Computed values

DFT (PBEsol) gives the (11-20) surface of Ca5Mg (P-6m2) (3.8 Å film) an average DOS within approximately ±0.2 eV of the Fermi level of 1.434 states/eV per atom.
SG4 predicts that a two-dimensional crystal of Co1 Pt3 Se8 (No. 166) (1L) has an average DOS within approximately ±0.2 eV of the Fermi level of 0.823 states/eV per atom.
SG4 gives the (100) surface of NiBi4 (P4/nbm) (13.0 Å film) (remark: doubtful) an average DOS within approximately ±0.2 eV of the Fermi level of 0.555 states/eV per atom.
DFT (PBEsol) gives the (001) surface of Pd3AuCu (C2/c) (6.7 Å film) an average DOS within approximately ±0.2 eV of the Fermi level of 1.363 states/eV per atom.
DFT (PBEsol) predicts that the (100) surface of NpAsS (P4/nmm) (9.5 Å film) has an average DOS within approximately ±0.2 eV of the Fermi level of 1.863 states/eV per atom, an electron spin polarization in an energy window around EF of 96.03 % and a largest local magnetic moment (spin contribution) of 3.314 μ_B.
DFT (r2SCAN) predicts that the (110) face of Cu4 Pd1 Pt5 (No. 123) (7.7 Å slab) (remark: doubtful) has an average DOS within approximately ±0.2 eV of the Fermi level of 0.975 states/eV per atom.
DFT (PBEsol) predicts that the (110) surface of Pd2AgSn (Fm-3m) (4.5 Å film) has an average DOS within approximately ±0.2 eV of the Fermi level of 0.446 states/eV per atom.
r2SCAN+SOC gives the (110) surface of Nb8W (I4/mmm) (6.9 Å film) an average DOS within approximately ±0.2 eV of the Fermi level of 1.181 states/eV per atom.
AM05 gives the (110) face of Ga5 La4 Y1 (No. 123) (10.3 Å slab) an average DOS within approximately ±0.2 eV of the Fermi level of 0.765 states/eV per atom.
hybrid DFT (HSE06) gives a (110) film of Mg2ZrTi (about 8 Å thick) an average DOS within approximately ±0.2 eV of the Fermi level of 0.711 states/eV per atom.
hybrid DFT (HSE06) predicts that the (010) face of Sc3 Si1 Te2 (No. 12) (6.0 Å slab) has an average DOS within approximately ±0.2 eV of the Fermi level of 0.379 states/eV per atom.
DFT-LDA predicts that the (100) face of Au2 Ga2 Y1 (No. 139) (6.0 Å slab) has an average DOS within approximately ±0.2 eV of the Fermi level of 0.702 states/eV per atom.
HISS+SOC gives Bi1 In1 Sn3 (No. 11) an average DOS within approximately ±0.2 eV of the Fermi level of 0.443 states/eV per atom.
HISS predicts that the (0001) face of Zn3 Zr1 (No. 194) (10.8 Å slab) has an average DOS within approximately ±0.2 eV of the Fermi level of 0.405 states/eV per atom.
HSEsol gives the (10-10) face of In1 Mg1 Ni2 (No. 194) (7.4 Å slab) (remark: doubtful) an average DOS within approximately ±0.2 eV of the Fermi level of 0.487 states/eV per atom.
MS1 predicts that the (110) face of Ni4 Ti1 (No. 87) (4.0 Å slab) (remark: doubtful: the average over energy may be far from the value at the Fermi level itself, and can even change the other way) has an average DOS within approximately ±0.2 eV of the Fermi level of 1.449 states/eV per atom.